Calculated properties

With MEAM (force field), we obtain for orthorhombic Cu<sub>4</sub>Pt (001) [Immm] (6.5 Å thick) a surface energy γ of 1.36 J m⁻².
Calculations on trigonal Mg<sub>3</sub>SSe<sub>2</sub> [P3m1] with r2SCAN+rVV10 yield a calculated widest gap in the density of states around E<sub>F</sub> of 3.178 eV and a calculated HOMO-LUMO energy gap ΔE<sub>HL</sub> of 3.178 eV.
With DFT-LDA, we obtain for a neutral vacant Sn site in trigonal SnSi<sub>2</sub>CGe<sub>2</sub> [P3m1] (24-site supercell) a calculated HOMO-LUMO energy gap ΔE<sub>HL</sub> of 0.000 eV.
With r2SCAN+rVV10, we obtain for a (11-20) film of LiGaS2 (about 8 Å thick (on the ordered crystal's own axes)) a calculated minimum vertical band gap of 2.568 eV.
With PET-OMat-S+D3(BJ) (machine-learned potential), we obtain for a Bi substitutional on Se (site 3 of 3) in trigonal SnGeSSe<sub>3</sub> [P3m1] (1 of 12 replaced) a substitution energy E<sub>sub</sub> of 0.18 eV.
Calculations on monoclinic PdCoSi<sub>2</sub> (001) [P2<sub>1</sub>] (13.8 Å thick) with GGA-PBEsol yield an average nearest-neighbor distance ⟨d<sub>NN</sub>⟩ of 2.333 Å, a film thickness t from the outermost nuclear positions of 12.79 Å and a minimum distance between any two atoms of 2.251 Å.
Calculations on a two-dimensional crystal of SnO with GGA-PBE yield a lattice constant a of 3.850 Å and a thickness d from the bottommost to the topmost atom of 2.359 Å.
Calculations on rhombohedral CrW<sub>4</sub> (0001) [R-3m] (13.5 Å thick) with r2SCAN+rVV10 yield a work function φ of 4.31 eV.
Calculations on rock-salt TaC with GGA-PBEsol (remark: doubtful) yield a density of states N(E) averaged over approximately E<sub>F</sub> ± 0.4 eV of 0.318 states/eV per atom.
With GGA-PBE, we obtain for rhombohedral ordered Mg<sub>0.5</sub>Zn<sub>0.5</sub>O (11-20) [R-3m] (6.1 Å thick) a valence band maximum below the vacuum level of 4.92 eV.
With r²SCAN, we obtain for wurtzite AlAs (11-20) (10.1 Å thick) (remark: doubtful: it includes the strain energy of another functional's geometry) a surface energy γ of 0.78 J m⁻².
Calculations on laffittite (HgAgAsS<sub>3</sub>) with PET-OMat-S (machine-learned potential) yield an enthalpy of formation of -0.12 eV per atom.
With MACE-MPA-0 (machine-learned potential), we obtain for triclinic GeSiSO<sub>3</sub> [P1] a transverse sound velocity v<sub>t</sub> of the polycrystalline aggregate of 2.897 km/s and a Debye characteristic temperature from elastic data of 365.9 K.
With PBE+D3(BJ), we obtain for monoclinic ordered Sn<sub>0.5</sub>Si<sub>0.5</sub>O<sub>2</sub> [P2<sub>1</sub>] (remark: doubtful: it includes the strain energy of another functional's geometry) an enthalpy of formation of -2.00 eV per atom.
With DFT-LDA, we obtain for hexagonal ZrN (10-10) [P6<sub>3</sub>/mmc] (8.2 Å thick) an average nearest-neighbor distance ⟨d<sub>NN</sub>⟩ of 2.202 Å, a film thickness t from the outermost nuclear positions of 6.815 Å and a minimum distance between any two atoms of 2.169 Å.
Calculations on a two-dimensional crystal of monoclinic PtSnS<sub>4</sub> [P2/m] (layer count 2) with HSE06@PBE yield a valence band maximum below the vacuum level of 6.71 eV.